First-principles data

When perovskite SrTiO3 with 1 Zr for Ti in 4 formula units ((001) film at +2% biaxial strain, space group P1, pseudocubic axes a ≤ b) is calculated with PBEsol on r²SCAN+rVV10 geometries (remark: not checked against measurements; for one orientation of the dopants), the mean Sr Born charge Z* parallel to a is 2.56 e, the bb component of the Born effective charge tensor averaged over Sr sites is 2.57 e, the mean Born effective charge Z*cc of Sr is 2.49 e, the mean Zr Born charge Z* parallel to a is 6.39 e, the bb component of the Born effective charge tensor averaged over Zr sites is 6.39 e and the mean Born effective charge Z*cc of Zr is 6.51 e. We ran hybrid DFT (HSE06) on Pd substitutional at the Mo site of freestanding single-layer 2H-MoS₂ (remark: may be a broken-symmetry spin state; such sites, shapes and spins missed their lab check) and found that its total magnetic moment (spin only) in charge state -2 is 0.0 Bohr magnetons. We ran DFT (r2SCAN) on an O atom (bonded to 1 In, 1 Ga and 1 Zn; 3.34 Å from the defect) at an O vacancy holding two H (charge 0; as two H on metals; the missing O was bonded to 3 In and 1 Zn; nearest metals Zn at 1.9 Å, In at 2.2 Å, In at 2.2 Å, In at 2.3 Å and Zn at 3.0 Å) in a-InGaZnO₄ (remark: not checked against measurements; a learned potential made the glass; with the core hole its sign may differ) and found that its ΔEB(O 1s, initial state) with respect to the pristine-film O average is -0.31 eV and its initial-state contribution to the O 1s binding energy shift, referenced to the same atom with no defect present is -0.01 eV. We ran PBE0-D3(BJ) on the gas-phase reaction InCl2(NEtMe) → InHCl2 + MeN=CHMe (remark: not checked against measurements) and found that its 298 K reaction enthalpy is 82.2 kJ/mol and its ΔrS(298 K, 1 bar) is 168 J/(mol K).